DFT results

compound & symmetry & system & functional & remark & result & measured \\
\hline
MoF$_{6}$ & No. 229 & at 6 GPa & evGW0@r²SCAN & - & theoretical E$_{gap}$ 8.75 eV & - \\
YSc6InN8 & C2/m & - & BLYP & doubtful: it includes the strain energy of another functional's geometry & ΔE$_{f}$ -1.81 eV/atom & - \\
HfTiZr$_{2}$Te$_{8}$ & No. 5 & - & HLE17 & - & average DOS within approximately ±0.4 eV of the Fermi level 0.403 states/eV per atom & - \\
β-CuCNS & No. 186 & +3.38% shear strain between [0001] and [11-20] & PBEsol+D3(BJ) & - & electron band mass 0.83 mₑ & - \\
La4Te3 & R-3m & - & DFT-LDA & - & atomic volume 34.1 A^3/atom & - \\
Mn$_{2}$Ge & No. 194 & +2.25% biaxial strain in the (0001) plane & DFT (PBEsol) & - & average DOS within approximately ±0.2 eV of the Fermi level 0.940 states/eV per atom; spin polarisation near the Fermi level -14.82 %; largest on-site spin moment 2.361 μB; magnetocrystalline anisotropy K per atom (K > 0 for an easy axis) 0.180 meV atom⁻¹; K$_{MCA}$ (> 0 for an easy axis) 2.287 MJ/m³; local orbital moment on the most magnetic species 0.033 μB & - \\
Na$_{2}$Li$_{2}$RhO$_{4}$ & No. 12 & - & DFT (PBEsol) & - & atomic volume 11.0 A^3/atom & - \\
Hf4CoNi3Ge4 & I-42m & - & r2SCAN meta-GGA & - & unit-cell parameter a 5.360 Å; c lattice constant 12.73 Å; ρ 11.25 g/cm³; mean nearest-neighbour distance 2.530 Å; minimum distance from Co to its nearest neighbors 2.436 Å; longest Co bond length in the first coordination shell 2.791 Å & - \\
Cr7Ge & Pm-3 & - & DFT (PBEsol) & - & average DOS within approximately ±0.2 eV of the Fermi level 0.906 states/eV per atom; isotropic shear modulus μ (Hill approximation) 117.3 GPa; VRH Young's modulus 306.0 GPa; elastic stiffness constant C$_{11}$ 486.1 GPa; elastic stiffness constant C$_{12}$ 148.4 GPa; elastic stiffness constant C$_{44}$ 91.53 GPa & - \\
Nb$_{2}$CoIr & No. 31 & -1.5% biaxial strain in the (010) plane & r2SCAN meta-GGA & - & unit-cell parameter a 4.254 Å; unit-cell edge length b 5.537 Å; c lattice constant 5.240 Å; ρ 11.76 g/cm³; mean nearest-neighbour distance 2.553 Å; minimum distance from Ir to its nearest neighbors 2.594 Å & - \\
NbTa$_{4}$PtAl$_{2}$ & No. 6 & - & HSE06 hybrid DFT & - & theoretical E$_{gap}$ 0.00 eV & - \\
β-O & R-3m & - & DFT-LDA & - & theoretical E$_{gap}$ 0.91 eV & - \\
CS$_{2}$ & No. 136 & +0.75% biaxial strain in the (001) plane & HSE06+D3 & - & theoretical E$_{gap}$ 4.10 eV & - \\
Mo$_{3}$Au$_{5}$ & No. 65 & at 6 GPa & PBEsol+DMFT & - & theoretical E$_{gap}$ 0.00 eV & - \\
AgAlS$_{2}$ & No. 33 & +1.5% uniaxial strain along [001] & HSE06 hybrid DFT & - & electron band mass 0.24 mₑ & - \\
La$_{3}$Pt$_{3}$InGaSn & No. 6 & -3% biaxial strain in the (100) plane & HSE06 hybrid DFT & - & theoretical E$_{gap}$ 0.00 eV & - \\
GaAlPSb & No. 156 & - & r2SCAN meta-GGA & without LO-TO splitting & highest-frequency Γ mode without LO–TO splitting 423 cm^-1 & - \\
PuIn$_{2}$ & No. 65 & +2.25% biaxial strain in the (100) plane, other dimensions held & PET-OMat-S (machine-learned potential) & not the ground state & elastic strain energy 7.669 meV atom⁻¹; ⟨σ$_{∥}$⟩ (tension positive) 2.014 GPa & - \\
Cu$_{3}$AsS$_{4}$ & No. 215 & -2.4% biaxial strain in the (001) plane, other dimensions held & DFT-LDA & - & average DOS within approximately ±0.2 eV of the Fermi level 0.255 states/eV per atom & - \\
MgCdSe2 & C2/m & - & DFT (PBEsol) & - & atomic volume 21.4 A^3/atom & - \\
β-InSe & No. 194 & -1% biaxial strain in the (0001) plane & SevenNet-l3i5+D3(BJ) (machine-learned potential) & - & elastic strain energy 1.556 meV atom⁻¹; ⟨σ$_{∥}$⟩ (tension positive) -0.854 GPa & - \\
KGdSeS & No. 10 & - & HSE06 hybrid DFT & - & electron band mass 0.51 mₑ & - \\
Sn$_{3}$Si$_{5}$C$_{8}$ & No. 156 & at 1 GPa & rev-vdW-DF2 & - & atomic volume 13.1 A^3/atom & - \\
BiFeO$_{3}$ & No. 99 & - & r²SCAN0 & - & largest on-site spin moment 4.167 μB; optical transition energy (median) 8.964 eV & BiFeO3 (R3c): ordered moment = 3.8 μB (for Fe, approximate) \\
AuRhO2 & P63/mmc & - & SevenNet-0 (machine-learned potential) & - & lowest q = 0 optical phonon frequency ν$_{opt}$ (minus sign if imaginary) 43.13 cm^-1 & - \\
Ga$_{4}$P$_{3}$As & No. 160 & - & r2SCAN meta-GGA & - & ΔE$_{f}$ -0.50 eV/atom & - \\
VNbTiRu$_{3}$ & No. 99 & - & r2SCAN meta-GGA & - & average DOS within approximately ±0.2 eV of the Fermi level 0.829 states/eV per atom & - \\
C4H9PO4Te & Pc & - & DD-r²SCANH & - & theoretical minimum direct band gap 5.880 eV & - \\
SnSe & No. 194 & - & HSE06 hybrid DFT & doubtful: it includes the strain energy of another functional's geometry & ΔE$_{f}$ -0.32 eV/atom & SnSe (SOL-B): formation enthalpy = -22.6 kcal/mol (298 K) \\
Li5NBr2 & Immm & +1.5% biaxial strain in the (001) plane & DD-RSH-CAM & - & theoretical E$_{gap}$ 4.34 eV & - \\
Ti$_{5}$Mo$_{3}$C$_{2}$N$_{2}$ & No. 5 & +2.25% shear strain between [100] and [010] & optPBE-vdW & - & average DOS within approximately ±0.4 eV of the Fermi level 0.670 states/eV per atom; elastic strain energy 1.651 meV atom⁻¹; shear stress component 1.915 GPa & - \\
Sc$_{3}$CoPt$_{2}$ & No. 123 & at 4 GPa & r²SCAN-L & - & average DOS within approximately ±0.2 eV of the Fermi level 0.465 states/eV per atom; spin polarisation near the Fermi level 12.57 % & - \\